A C atom (bonded to 2 H and 2 C; C-C 1.52 to 1.54 Å) of intact adsorbed BuPO3H2 on dehydrated amorphous SiO₂ with strained, exposed Si sites and 1.4 free OH/nm² (surface coverage 0.69 nm⁻²) was studied in PBEsol ΔSCF on r2SCAN+rVV10 geometries (remark: its lab check passed, but had no case like this; one small patch, and a learned potential made the glass; the surface is metastable, as it has a lower form; at best metastable, as a reacted form is lower), where its BE(C 1s) relative to E_vac of the surface prior to adsorption (single-line experimental calibration) equals 291.33 eV.